Computed values

At the r2SCAN+rVV10 level, CaBa2Te3 (No. 164) (600 K) shows an upper cut-off frequency enclosing 50% of the integrated spectral thermal conductivity κ(ω) of 46 cm-1 and an upper cut-off frequency enclosing 90% of the integrated spectral thermal conductivity κ(ω) of 87 cm-1. According to DFT (r2SCAN), BaInIO6 (P312) (at 600 K) has a phonon thermal conductivity of 2.1 W m-1 K-1, a phonon thermal conductivity of the isotopically pure crystal of 2.1 W m-1 K-1, a phonon thermal conductivity for a grain size of 100 nm of 1.8 W m-1 K-1, a thermal diffusivity α (lattice only) of 0.87 mm²/s, a volumetric heat capacity at constant volume of 2.37 MJ/(m³ K) and an anharmonic phonon line width in % of frequency (heat-capacity-weighted average) of 3.4.